Calculated properties

r2SCAN gives Ni3CuAl4 (space group P4/mmm) a Ni-3d N(EF) per eV per Ni atom of 0.40, a Cu-3d N(EF) per eV per Cu atom of 0.052 and an Al-3p N(EF) per eV per Al atom of 0.21.

r2SCAN gives Zn2V3C (space group P4132, #213) a V-3d N(EF) per eV per V atom of 0.85, a Zn-3d N(EF) per eV per Zn atom of 0.022 and a C-2p N(EF) per eV per C atom of 0.067.

r2SCAN predicts that Ga2Sc5 (space group Ibam, #72) has a Sc-3d N(EF) per eV per Sc atom of 1.10, a Ga-4s N(EF) per eV per Ga atom of 0.016 and a Ga-4p N(EF) per eV per Ga atom of 0.25.

r2SCAN gives Ni15Sb4As (space group P4/mmm, #123) a Ni-3d N(EF) per eV per Ni atom of 0.94, a Sb-5s N(EF) per eV per Sb atom of 0.030, a Sb-5p N(EF) per eV per Sb atom of 0.52, an As-4s N(EF) per eV per As atom of 0.049 and an As-4p N(EF) per eV per As atom of 0.53.

r2SCAN gives Cu3Li4RbF12 (space group Im-3, #204) a Cu-3d N(EF) per eV per Cu atom of 2.32 and a F-2p N(EF) per eV per F atom of 0.66.

r2SCAN predicts that SnNiNb (space group F-43m, #216) has a Nb-4d N(EF) per eV per Nb atom of 2.20, a Ni-3d N(EF) per eV per Ni atom of 0.90, a Sn-5s N(EF) per eV per Sn atom of 0.017 and a Sn-5p N(EF) per eV per Sn atom of 0.18.

r2SCAN gives In3Sr2 (space group Cmce, #64) a Sr-4d N(EF) per eV per Sr atom of 0.48, an In-5s N(EF) per eV per In atom of 0.046 and an In-5p N(EF) per eV per In atom of 0.42.

r2SCAN predicts that SnCoMn2 (space group Imm2, #44) has a Mn-3d N(EF) per eV per Mn atom of 0.52, a Co-3d N(EF) per eV per Co atom of 0.51, a Sn-5s N(EF) per eV per Sn atom of 0.052 and a Sn-5p N(EF) per eV per Sn atom of 0.24.

r2SCAN predicts that Pt3Ir2Rh4 (space group C2/m, #12) has a Rh-4d N(EF) per eV per Rh atom of 1.45, an Ir-5d N(EF) per eV per Ir atom of 1.43 and a Pt-5d N(EF) per eV per Pt atom of 0.92.

r2SCAN+rVV10 predicts that BiTi2Se6 (space group C2/m) has a Ti-3d N(EF) per eV per Ti atom of 0.17, a Bi-6s N(EF) per eV per Bi atom of 0.073, a Bi-6p N(EF) per eV per Bi atom of 0.056 and a Se-4p N(EF) per eV per Se atom of 0.45.

r2SCAN gives Sn2Ga3RhLa3 (space group P-62m, #189) a La-5d N(EF) per eV per La atom of 0.54, a La-4f N(EF) per eV per La atom of 0.054, a Rh-4d N(EF) per eV per Rh atom of 0.57, a Ga-4s N(EF) per eV per Ga atom of 0.080, a Ga-4p N(EF) per eV per Ga atom of 0.21 and a Sn-5s N(EF) per eV per Sn atom of 0.037.

r2SCAN predicts that Ir2Y3Si (space group Pnma, #62) has an Y-4d N(EF) per eV per Y atom of 0.74, an Ir-5d N(EF) per eV per Ir atom of 0.35 and a Si-3p N(EF) per eV per Si atom of 0.50.